Calculations on BaMnFeF7(10-2) (space group P2_1/c) (terminated by F over F, F and F) with r2SCAN+U yield an isotropic surface stress f (tensile positive) of 0.7 N/m.
Calculations on As replacing Ge (AsGe) in phenacite-type trigermanium tetranitride with r2SCAN with HSE06 band edges yield a no. of unpaired electrons for defect charge +1 of 0.00, a no. of unpaired electrons for defect charge 0 of 1 and a no. of unpaired electrons for defect charge -1 of 0.00.
With DFT-HSE06, we obtain for a Be interstitial (Be_i) in Be5Te3Se2 (space group I-4m2) (remark: further charges may be stable) a (+2/+1) thermodynamic transition level above the valence band edge of 1.35 eV, a (+2/+1) thermodynamic transition level below the conduction band edge of 1.31 eV, a (+1/0) thermodynamic transition level above the valence band edge of 2.01 eV and a (+1/0) thermodynamic transition level below the conduction band edge of 0.64 eV.
Calculations on tetragonal tungstia(111) (space group P4/nmm) (terminated by a half layer of O over W) with DFT-r2SCAN yield an E_surf of 0.55 J m⁻².
With DFT-HSE06, we obtain for alpha-zinc pyrovanadate(111) (terminated by O over O, O and ZnV2O, from the bulk band edges) an ionization energy of 9.19 eV.
Calculations on a nitrogen–boron divacancy (VN–VB) in h-boron nitride with DFT-r2SCAN (remark: the host may rearrange around v_B–v_N(-2)) yield a (−1/−2) thermodynamic transition level above the valence band edge of 3.71 eV.
Calculations on a neutral Cr vacancy in Cr4AlB6 (space group Cmmm) (site 4i at 0 0.31 0, Cr-rich) with DFT-r2SCAN yield an energy of formation of 1.71 eV.
Calculations on Ba8V7O22 (space group C2/m) with r2SCAN+U yield a shortest V–O bond length of 1.70 Å and a shortest Ba–O bond length of 2.62 Å.
With DFT-r2SCAN, we obtain for a defect pair of a substitutional Te impurity and a substitutional Ga impurity (TeSi–GaSi) in elemental silicon-I an E_bind (positive means attraction) for Ga_Si⁻¹ + Te_Si⁺² -> (Ga_Si-Te_Si)⁺¹ of 1.27 eV and an E_bind (positive means attraction) for Ga_Si⁻¹ + Te_Si⁺¹ -> (Ga_Si-Te_Si)⁰ of 0.94 eV.
Calculations on ZrNi2Al5(101) (space group I4/mmm) (terminated by a half layer of Al over Al and Ni) with DFT-r2SCAN yield an E_surf of 1.82 J m⁻².
With DFT-HSE06, we obtain for Si on Al's site in Cu2Al2Te3Se (space group C2) (remark: further charges may be stable) a (+1/−1) thermodynamic transition level above the valence band edge of 1.29 eV and a (+1/−1) thermodynamic transition level below the conduction band edge of 0.75 eV.
Calculations on Cr on Al's site in Cs3Al2Sb3 (space group P21/m) with r2SCAN+rVV10 with HSE06 band edges (remark: further charges may be stable) yield a no. of unpaired electrons for defect charge +1 of 2, a no. of unpaired electrons for defect charge 0 of 3 and a no. of unpaired electrons for defect charge -1 of 4.
With DFT-HSE06, we obtain for Ni replacing Hf (NiHf) in ferroelectric orthorhombic hafnium(IV) oxide a (−3/−4) thermodynamic transition level above the valence band edge of 5.69 eV and a (−3/−4) thermodynamic transition level below the conduction band edge of 0.39 eV.
With DFT-HSE06, we obtain for MgZn3Te4(110) (space group I-42m) (terminated by MgZnTe2 over Te, from the bulk band edges) an ionization energy of 5.75 eV.
With DFT-r2SCAN, we obtain for CeCr4Al8(110) (space group I4/mmm) (terminated by 2 Cr over 2 Al) a work function φ of 4.04 eV.
With r2SCAN+rVV10 with HSE06 band edges, we obtain for S vacancy in Cd(CH4N2S)2(SCN)2·2H2O (space group P-1) (site 2i at 0.24 0.66 0.04, in equilibrium with the phases into which the crystal would decompose) (remark: further charges may be stable) a defect formation energy at mid-gap of 1.33 eV.
With DFT-HSE06, we obtain for a defect pair of antisite Zn on the Ga sublattice and Mg replacing Zn (ZnGa–MgZn) in indium gallium zinc oxide (space group P2/m) (ordered alloy phase) a defect magnetic moment μ in the q = 0 state of 1 μB and a defect magnetic moment μ in the q = -1 state of 0 μB.
Calculations on interstitial Pt diffusion in BaPt5 (space group P6/mmm) (path: the easiest that leads in all three directions) with r2SCAN on a learned potential's paths yield a migration barrier Em for 3D percolation of 2.66 eV.
With DFT-r2SCAN, we obtain for Ca4MgAu(111) (space group F-43m) (terminated by 3 Ca over Ca) a work function φ of 2.78 eV.
Calculations on N replacing S (NS) in AgAlP2S6 (space group Fdd2) (Wyckoff position 16b at (0.02, 0.24, 0.5), most favourable chemical potential limit for the defect) with r2SCAN with HSE06 band edges yield a defect formation energy at mid-gap of 1.45 eV.
Calculations on Ba2CuSi2O7(201) (space group P-42_1m) (terminated by O (out of SiO) over a half layer of O, a half layer of O, SiO, Si (out of SiO) and 2 Ba) with DFT-r2SCAN yield an E_surf of 0.80 J m⁻².
Calculations on manganese(II) aluminate spinel (space group Fd-3m) with r2SCAN+U yield a shortest Al–O bond length of 1.93 Å and a shortest Mn–O bond length of 2.01 Å.
With DFT-HSE06, we obtain for Ba(ClO4)2·3H2O(0001) (space group P6_3/m) (terminated by O3H6 over O, from the bulk band edges) a conduction band minimum below the vacuum level of 0.86 eV.
With r2SCAN with HSE06 band edges, we obtain for a S vacancy (VS) in BaAgSF (space group P4/nmm) (remark: further charges may be stable) a zero-phonon line (ZPL) for electron capture at q = +2 of 1.65 eV, a Franck–Condon relaxation energy on electron trapping by the +2 charge state of 0.85 eV, an avg. phonon energy (e⁻ capture at q = +2) of 16 meV, a Huang–Rhys factor S (lower bound, electron capture, q = +2) of 53.3, a classical barrier for nonradiative electron capture in the +2 charge state of 0.19 eV and an Eem (radiative e⁻ capture, initial charge +2) of 0.80 eV.
Calculations on Mg replacing Na (MgNa) in RbNaS (space group P4/nmm) with DFT-HSE06 (remark: further charges may be stable) yield a (+1/0) thermodynamic transition level above the valence band edge of 3.39 eV and a (+1/0) thermodynamic transition level below the conduction band edge of 0.08 eV.
With DFT-r2SCAN, we obtain for the (100) surface of β1-NiZn (space group P4/mmm) (ending in half a plane of Ni over Zn) a work function φ of 3.98 eV.
With DFT-r2SCAN, we obtain for Co2Ni7(10-11) (space group P-31m) (terminated by a half layer of Ni over CoNi2) an isotropic surface stress f (tensile positive) of 2.0 N/m.
Calculations on AgPdCl4 (space group P-1) with r2SCAN+rVV10 yield a shortest Pd–Cl bond length of 2.30 Å and a shortest Ag–Cl bond length of 2.45 Å.
Calculations on a defect pair of Mg replacing Zr and Ge replacing Zr (MgZr–GeZr) in baddeleyite (zirconium(IV) oxide) with DFT-r2SCAN yield an E_bind (positive means attraction) for Ge_Zr⁰ + Mg_Zr⁻² -> (Ge_Zr-Mg_Zr)⁻² of 0.21 eV and an E_bind (positive means attraction) for Ge_Zr⁻² + Mg_Zr⁻² -> (Ge_Zr-Mg_Zr)⁻⁴ of -0.37 eV.
Calculations on Pr4N2Te3(001) (space group Pnma) (terminated by Te over Pr) with r2SCAN+rVV10 yield an E_surf of 0.75 J m⁻².
Calculations on a Te interstitial (Te_i) in Te2O3F2 (space group P-1) (growth conditions most conducive to defect formation) with r2SCAN+rVV10 with HSE06 band edges (remark: further charges may be stable) yield an E_form at the VBM (q = +6) of -6.38 eV, an E_form at the VBM (q = +5) of -4.75 eV, an E_form at the VBM (q = +4) of -4.46 eV, an E_form at the VBM (q = +2) of -1.20 eV, an E_form at the VBM (q = +1) of 1.52 eV and an E_form at the VBM (q = 0) of 3.45 eV.
Calculations on antisite Al on the Cd sublattice (AlCd) in CdAl4Sb4S (space group R3m) with DFT-HSE06 yield a (+1/0) thermodynamic transition level above the valence band edge of 1.32 eV and a (+1/0) thermodynamic transition level below the conduction band edge of 0.02 eV.